With r²SCAN+rVV10, we obtain for CsK$_{2}$SnTe$_{3}$ (P2$_{1}$/c) a compression modulus of 16 GPa.